We ran HSE06-D3(BJ)//r²SCAN+rVV10 on the etch step (*Si)3Si(CH3) + HF(g) + H2O(g) → (*Si)2SiF(CH3) + *SiH + H2O(g) (HF breaking the Si-Si back bond, with H2O as the proton's relay) on Si(111), with one CH3 on each top Si atom (1.15 nm² cell) (remark: its k-points omit Γ, so the gap may be too wide) and found that its vacuum-aligned lowest unoccupied level of the product slab, free of gaseous products is -2.63 eV.
When the etch step (*O)SiF3 + HF(g) + HF(g) → *OH + HF(g) + SiF4(g) (HF breaking the last Si-O back bond, with a second HF as the proton's relay; once the site has reacted with 2 HF) on α-cristobalite SiO2(101) with 4.9 F per nm² (1.63 nm² cell) is calculated with HSE06-D3(BJ)//r²SCAN+rVV10, the vacuum-aligned lowest unoccupied level of the product slab, free of gaseous products is -2.08 eV.